Calculated properties

Within ωB97M-V/C-PCM//B3LYP-D4, hydrolysis of the Si–O bond in the SiO₂ cluster model Si(OH)₃-OSi(OSiH₃)₃ by H2O in aqueous solution (microsolvated by 3 additional waters, in pure water, associative channel, not the lowest located) (remark: this method missed its lab check) is found to have a Gibbs energy barrier at 25 °C (largest rise from the reactants or any minimum reached first) of 85.4 kJ/mol. Within LC-ωPBE-D3(BJ)/SMD//B3LYP-D4, the aqueous cleavage of the Ge-Ge bond of Ge(OH)-Ge at a corner of a ten-atom cage cut from germanium and capped with H, as on a (111) face (a cluster model of germanium) by HF (3 additional explicit water molecules, 1 M etchant, direct pathway without an adduct, not the lowest path found) (remark: this method missed its lab check; rough, as a constrained structure stands in for a saddle; ωB97M-V's barriers for Ge and SiGe are far above those from measured etch rates) is found to have a Gibbs energy barrier at 25 °C (largest rise from the reactants or any minimum reached first) of 159.2 kJ/mol. the aqueous cleavage of the Si-O bond of Si(OH)3-OSO2OH (a cluster model of SiO2 in sulfuric acid) by water (helped by NH3) (microsolvated by 3 extra waters, 1 mol/L etchant, associative route, not the most favorable path found) was studied in LC-ωPBE-D3(BJ)/SMD//B3LYP-D4 (remark: this method missed its lab check), where its Gibbs energy barrier at 25 °C (largest rise from the reactants or any minimum reached first) equals 39.1 kJ/mol. aqueous Si–N hydrolysis of the Si(OH)₃-NHSiH₃ cluster model of SiN_x with water as the attacking species (microsolvated by 2 additional waters, in pure water, associative channel) was studied in ωB97M-V/SMD//B3LYP-D4 (remark: this method missed its lab check; ωB97M-V's Si-N barriers are far below those from measured etch rates), where its Gibbs energy barrier at 25 °C (largest rise from the reactants or any minimum reached first) equals 93.5 kJ/mol and its log10 of the Eyring rate per bond in s⁻¹ (25 °C, in pure water) equals -3.6. Within r2SCAN-D4/SMD//B3LYP-D4, the aqueous reaction of H₂O₂ with Ge(GeH₃)₂(OH)-GeH₃ (a model cluster for germanium) that oxidizes the Ge–Ge bond (explicit solvation by 3 extra H2O, etchant conc. 1 M, nonconcerted oxidation, alternate mechanism to the lowest found) (remark: this method missed its lab check; ωB97M-V's barriers for Ge and SiGe are far above those from measured etch rates) is found to have a Gibbs energy barrier at 25 °C (largest rise from the reactants or any minimum reached first) of 137.8 kJ/mol. Within ωB97M-V/C-PCM//B3LYP-D4, the aqueous cleavage of the Si-Si bond of Si(OH)F-Si on an edge of a ten-atom cage cut from silicon and capped with H, as on a (100) face (a cluster model of silicon) by NH2O⁻ (3 further explicit waters, etchant at 1 mol/L, associative path) (remark: this method missed its lab check) is found to have a Gibbs energy barrier at 25 °C (largest rise from the reactants or any minimum reached first) of 27.9 kJ/mol and a log10 of the Eyring rate per bond in s⁻¹ (25 °C, 1 mol/L of etchant) of 7.9. Within PBE0-D3(BJ)/SMD//B3LYP-D4, F⁻-induced rupture of the Si–Si bond in the model silicon cluster SiH(OH)₂-SiH₃ in water with NH₄⁺ present (3 extra explicit H2O, [preassociated etchant] = 1 M, associative alternative to the lowest-energy path found) (remark: this method missed its lab check) is found to have a Gibbs energy barrier at 25 °C (largest rise from the reactants or any minimum reached first) of 56.8 kJ/mol. Within PBE0-D3(BJ)/SMD//B3LYP-D4, the aqueous cleavage of the Ge-H bond of GeH(SiH3)2-H (a cluster model of SiGe) by OH⁻ with N(CH3)4⁺ (3 further explicit waters, etchant at 1 mol/L, its parts already together, direct path with no adduct) (remark: this method missed its lab check; rough, as its top isn't a saddle; ωB97M-V's barriers for Ge and SiGe are far above those from measured etch rates) is found to have a Gibbs energy barrier at 25 °C (largest rise from the reactants or any minimum reached first) of 130.6 kJ/mol and a log10 of the Eyring rate per bond in s⁻¹ (25 °C, 1 mol/L of preassociated etchant) of -10.1. F⁻-induced cleavage of the Si-C bond of SiF₃-CH₂F in water (cluster model of an as-deposited or plasma-treated low-k film) (explicit solvation by 3 further H2O, 1 mol dm⁻³ etchant, by an associative mechanism) was studied in ωB97M-V/SMD//B3LYP-D4 (remark: this method missed its lab check), where its Gibbs energy barrier at 25 °C (largest rise from the reactants or any minimum reached first) equals 119.6 kJ/mol, its log10 of the Eyring rate per bond in s⁻¹ (25 °C, 1 mol/L of etchant) equals -8.2 and its log10 of the second-order Eyring rate constant per bond in L mol⁻¹ s⁻¹ (25 °C, dilute limit) equals -1.8. H₂F₃⁻-mediated Si–O cleavage of Si(OH)₃-OGe(OH)₃, a cluster model of oxidized SiGe, in aqueous solution (explicit solvation by 3 further H2O, 1 mol dm⁻³ etchant, by an associative mechanism) was studied in ωB97M-V/SMD//B3LYP-D4 (remark: this method missed its lab check), where its Gibbs energy barrier at 25 °C (largest rise from the reactants or any minimum reached first) equals 38.8 kJ/mol, its log10 of the Eyring rate per bond in s⁻¹ (25 °C, 1 mol/L of etchant) equals 6.0 and its log10 of the second-order Eyring rate constant per bond in L mol⁻¹ s⁻¹ (25 °C, dilute limit) equals 6.2. the breaking of the Si-N bond in a cluster model of SiCN, SiF₃-N(CH₃)SiH₃, on reaction with H₃PO₄ in the aqueous phase (explicit solvation by 3 further H2O, 1 mol dm⁻³ etchant, by an associative mechanism) was studied in ωB97M-V/SMD//B3LYP-D4 (remark: this method missed its lab check; rough, as its top isn't a saddle; ωB97M-V's Si-N barriers are far below those from measured etch rates), where its Gibbs energy barrier at 25 °C (largest rise from the reactants or any minimum reached first) equals 49.1 kJ/mol and its log10 of the Eyring rate per bond in s⁻¹ (25 °C, 1 mol/L of etchant) equals 4.2. Within LC-ωPBE-D3(BJ)/SMD//B3LYP-D4, the aqueous cleavage of the Si-H bond of SiH2(NH2)-H (a cluster model of hydrogen-rich nitride or polysilazane) by HF (explicit solvation by 3 further H2O, 1 mol dm⁻³ etchant, by an associative mechanism) (remark: this method missed its lab check; probably overstates the barrier, as another protonated group would leave first) is found to have a Gibbs energy barrier at 25 °C (largest rise from the reactants or any minimum reached first) of 100.0 kJ/mol and a log10 of the Eyring rate per bond in s⁻¹ (25 °C, 1 mol/L of etchant) of -4.7. Within DLPNO-CCSD(T)/CBS//B3LYP-D4 plus ωB97M-V/SMD solvation, OH⁻ attack on a SiH₂(GeH₃)-GeH₃ cluster representing SiGe with Si–Ge bond rupture in aqueous medium (1 further explicit water, etchant at 1 mol/L, an alternative to the lowest path found, direct path with no adduct) (remark: this method missed its lab check; with so few waters the barrier may be far off; ωB97M-V's barriers for Ge and SiGe are far above those from measured etch rates) is found to have a Gibbs energy barrier at 25 °C (largest rise from the reactants or any minimum reached first) of 46.7 kJ/mol. Within r2SCAN-D4/SMD//B3LYP-D4, the aqueous cleavage of the Si-O bond of Si(OSiH3)(CH3)2-OSiH3 (a cluster model of a low-k organosilicate) by OH⁻ with N(CH3)4⁺ (3 further explicit waters, etchant at 1 mol/L, its parts already together, associative path) (remark: this method missed its lab check) is found to have a Gibbs energy barrier at 25 °C (largest rise from the reactants or any minimum reached first) of 60.2 kJ/mol and a log10 of the Eyring rate per bond in s⁻¹ (25 °C, 1 mol/L of preassociated etchant) of 2.3. Within ωB97M-V/SMD//B3LYP-D4, Si–O scission by H₃PO₄(aq) + H₃O⁺(aq) in borosilicate glass modeled as the Si(OH)₃–OB(OH)₂ cluster (associative mechanism, 3 additional explicit waters, preformed etchant complex at 1 mol/L) (remark: this method missed its lab check) is found to have a Gibbs energy barrier at 25 °C (largest rise from the reactants or any minimum reached first) of 65.9 kJ/mol and a log10 of the Eyring rate per bond in s⁻¹ (25 °C, 1 mol/L of preassociated etchant) of 1.3. the aqueous cleavage of the Hf-O bond of Hf(OH)3-OHf(OH)3 (a cluster model of HfO2) by H3PO4 (4 further explicit waters, etchant at 1 mol/L, a path on which the metal first binds the new group) was studied in PBE0-D3(BJ)/SMD//B3LYP-D4 (remark: this method missed its lab check; the metal has fewer neighbors than in many solids, so may react far more easily than its film; the metal may hold too few waters; ωB97M-V's barriers on metals are below measured ones; forms with a further bridge, which can be much lower, were left out), where its Gibbs energy barrier at 25 °C (largest rise from the reactants or any minimum reached first) equals 47.2 kJ/mol and its log10 of the Eyring rate per bond in s⁻¹ (25 °C, 1 mol/L of etchant) equals 4.5. Within ωB97M-V/SMD//B3LYP-D4, the aqueous cleavage of the Hf-O bond of Hf(OH)3-OHf(OH)3 (a cluster model of HfO2) by F⁻ (6 further explicit waters, etchant at 1 mol/L, an alternative to the lowest path found, a path on which the metal first binds the new group) (remark: this method missed its lab check; the metal has fewer neighbors than in many solids, so may react far more easily than its film; the metal may hold too few waters; ωB97M-V's barriers on metals are below measured ones; forms with a further bridge, which can be much lower, were left out) is found to have a Gibbs energy barrier at 25 °C (largest rise from the reactants or any minimum reached first) of 63.0 kJ/mol. Within PBE0-D3(BJ)/SMD//B3LYP-D4, Ge-O bond breaking in the cluster Ge(GeH₃)(OH)₂-OGeH₃, modelling the native oxide of germanium, by HF₂⁻ in aqueous solution (explicit solvation by 3 further H2O, 1 mol dm⁻³ etchant, by an associative mechanism) (remark: this method missed its lab check) is found to have a Gibbs energy barrier at 25 °C (largest rise from the reactants or any minimum reached first) of 49.3 kJ/mol and a log10 of the Eyring rate per bond in s⁻¹ (25 °C, 1 mol/L of etchant) of 4.2. Within PBE0-D3(BJ)/SMD//B3LYP-D4, the aqueous cleavage of the Ti-N bond of Ti(OH)3-NHTi(OH)3 (a cluster model of the oxidised surface of a nitride of Ti) by HBr (3 further explicit waters, etchant at 1 mol/L, its parts already together, a path on which the metal first binds the new group) (remark: this method missed its lab check; rough, as its top isn't a saddle; the metal has fewer neighbors than in many solids, so may react far more easily than its film; the metal may hold too few waters; ωB97M-V's barriers on metals are below measured ones; forms with a further bridge, which can be much lower, were left out) is found to have a Gibbs energy barrier at 25 °C (largest rise from the reactants or any minimum reached first) of 26.7 kJ/mol and a log10 of the Eyring rate per bond in s⁻¹ (25 °C, 1 mol/L of preassociated etchant) of 8.1. Within ωB97M-V/SMD//B3LYP-D4, the aqueous cleavage of the Si-O bond of Si(OSiH3)(OH)2-OH (a cluster model of SiO2) by H2F3⁻ (3 further explicit waters, etchant at 1 mol/L, associative path) (remark: this method missed its lab check) is found to have a Gibbs energy barrier at 25 °C (largest rise from the reactants or any minimum reached first) of 45.4 kJ/mol, a log10 of the Eyring rate per bond in s⁻¹ (25 °C, 1 mol/L of etchant) of 4.8 and a log10 of the second-order Eyring rate constant per bond in L mol⁻¹ s⁻¹ (25 °C, dilute limit) of 4.8. Within ωB97M-V/SMD//B3LYP-D4, hydrolysis of the In–N bond in the InN cluster model InCl₂(H₂O)-NHIn(OH)₂(H₂O) by H2O in aqueous solution (hydrolytic cleavage in neat water with 3 additional explicit waters) (remark: this method missed its lab check; the metal has fewer neighbors than in many solids, so may react far more easily than its film; the metal may hold too few waters; ωB97M-V's barriers on metals are below measured ones; forms with a further bridge, which can be much lower, were left out) is found to have a Gibbs energy barrier at 25 °C (largest rise from the reactants or any minimum reached first) of 59.9 kJ/mol and a log10 of the Eyring rate per bond in s⁻¹ (25 °C, in pure water) of 2.3. Within LC-ωPBE-D3(BJ)/SMD//B3LYP-D4, the aqueous oxidation of the Si-Sb bond of SiH2(OH)-SbH2 (a cluster model of antimony-doped silicon) by peracetic acid with HF (3 additional explicit solvent waters, etchant standard state 1 mol/L, etchant pieces together from the start, non-lowest alternative, multistep oxidation) (remark: this method missed its lab check; rough, as a constrained structure stands in for a saddle) is found to have a Gibbs energy barrier at 25 °C (largest rise from the reactants or any minimum reached first) of 94.4 kJ/mol. the aqueous cleavage of the Si-O bond of Si(NH2)2(OH)-OSiH3 (a cluster model of silicon oxynitride) by HF with HCl (3 further explicit waters, etchant at 1 mol/L, its parts already together, an alternative to the lowest path found, associative path) was studied in PBE0-D3(BJ)/SMD//B3LYP-D4 (remark: this method missed its lab check), where its Gibbs energy barrier at 25 °C (largest rise from the reactants or any minimum reached first) equals 46.3 kJ/mol. Within r2SCAN-D4/SMD//B3LYP-D4, OH⁻ attack on a SiF₃-OSiH₃ cluster representing SiO₂ with Si–O bond rupture in aqueous medium (+1 explicit H2O, [etchant] = 1 M, associative route) (remark: this method missed its lab check; with so few waters the barrier may be far off) is found to have a Gibbs energy barrier at 25 °C (largest rise from the reactants or any minimum reached first) of 77.2 kJ/mol and a log10 of the Eyring rate per bond in s⁻¹ (25 °C, 1 mol/L of etchant) of -0.7. the aqueous cleavage of the Si-C bond of SiF3-CH2SiH3 (a cluster model of SiC or SiCO) by HF with H3O⁺ (3 further explicit waters, etchant at 1 mol/L, its parts already together, associative path) was studied in ωB97M-V/C-PCM//B3LYP-D4 (remark: this method missed its lab check), where its Gibbs energy barrier at 25 °C (largest rise from the reactants or any minimum reached first) equals 165.9 kJ/mol and its log10 of the Eyring rate per bond in s⁻¹ (25 °C, 1 mol/L of preassociated etchant) equals -16.3. H₃PO₄-promoted hydrolytic cleavage of the Si–N bond of Si(OSiH₃)(NH₂)₂-NHSiH₃ (a cluster representing silicon oxynitride) in water (explicit solvation by 3 further H2O, 1 mol dm⁻³ etchant, by an associative mechanism) was studied in ωB97M-V/C-PCM//B3LYP-D4 (remark: this method missed its lab check; probably overstates the barrier, as another protonated group would leave first; another of the molecules may react from a side branch more easily; ωB97M-V's Si-N barriers are far below those from measured etch rates), where its Gibbs energy barrier at 25 °C (largest rise from the reactants or any minimum reached first) equals 67.9 kJ/mol and its log10 of the Eyring rate per bond in s⁻¹ (25 °C, 1 mol/L of etchant) equals 0.9. Within LC-ωPBE-D3(BJ)/SMD//B3LYP-D4, the oxidation of the Si–Ge bond in SiH(GeH₃)₂-GeH₃ (a cluster model of SiGe) by aqueous H₂O₂ in the presence of HF (3 additional explicit water molecules, 1 M preassociated etchant, stepwise oxidation) (remark: this method missed its lab check; ωB97M-V's barriers for Ge and SiGe are far above those from measured etch rates) is found to have a Gibbs energy barrier at 25 °C (largest rise from the reactants or any minimum reached first) of 159.1 kJ/mol and a log10 of the Eyring rate per bond in s⁻¹ (25 °C, 1 mol/L of preassociated etchant) of -15.1. F⁻-induced Sn–O bond scission in the SnO₂ model cluster Sn(OH)₃-OSn(OH)₃ in water (microsolvated by 3 extra waters, 1 mol/L etchant, metal binds the entering ligand first) was studied in PBE0-D3(BJ)/SMD//B3LYP-D4 (remark: this method missed its lab check; the metal has fewer neighbors than in many solids, so may react far more easily than its film; the metal may hold too few waters; ωB97M-V's barriers on metals are below measured ones; forms with a further bridge, which can be much lower, were left out), where its Gibbs energy barrier at 25 °C (largest rise from the reactants or any minimum reached first) equals 43.1 kJ/mol and its log10 of the Eyring rate per bond in s⁻¹ (25 °C, 1 mol/L of etchant) equals 5.2. Within DLPNO-CCSD(T)/CBS//B3LYP-D4 plus ωB97M-V/SMD solvation, H₃O⁺ attack on SiH(SiH₃)F-SiH₃ (a molecular model of silicon) in water with hydrolysis of the Si–Si bond (3 additional explicit water molecules, 1 M etchant, direct pathway without an adduct, not the lowest path found) (remark: this method missed its lab check; probably too high, as the hydronium must stay beside the bond) is found to have a Gibbs energy barrier at 25 °C (largest rise from the reactants or any minimum reached first) of 177.9 kJ/mol. the aqueous cleavage of the Si-O bond of Si(OH)-O at a corner of the cube Si8O12, whose other corners bear H (a cluster model of SiO2) by water (helped by H3PO4) (explicit solvation by 3 further H2O, 1 mol dm⁻³ etchant, by an associative mechanism) was studied in PBE0-D3(BJ)/SMD//B3LYP-D4 (remark: this method missed its lab check), where its Gibbs energy barrier at 25 °C (largest rise from the reactants or any minimum reached first) equals 92.1 kJ/mol and its log10 of the Eyring rate per bond in s⁻¹ (25 °C, 1 mol/L of etchant) equals -3.3. the oxidation of the Ge–Si bond in the SiGe cluster model Ge(OH)F₂-SiH₃ by HO₂⁻ in water (stepwise oxidation mechanism, 3 additional explicit waters, etchant concentration 1 mol/L) was studied in r2SCAN-D4/SMD//B3LYP-D4 (remark: this method missed its lab check; ωB97M-V's barriers for Ge and SiGe are far above those from measured etch rates), where its Gibbs energy barrier at 25 °C (largest rise from the reactants or any minimum reached first, even off the path) equals 38.4 kJ/mol and its log10 of the Eyring rate per bond in s⁻¹ (25 °C, 1 mol/L of etchant) equals 6.1. the Si-Si bond oxidation of Si(OH)₃-Si(GeH₃)₃ (SiGe cluster model) by peracetic acid in aqueous solution (stepwise oxidation mechanism, 3 additional explicit waters, etchant concentration 1 mol/L) was studied in r2SCAN-D4/SMD//B3LYP-D4 (remark: this method missed its lab check), where its Gibbs energy barrier at 25 °C (largest rise from the reactants or any minimum reached first) equals 62.0 kJ/mol and its log10 of the Eyring rate per bond in s⁻¹ (25 °C, 1 mol/L of etchant) equals 1.9.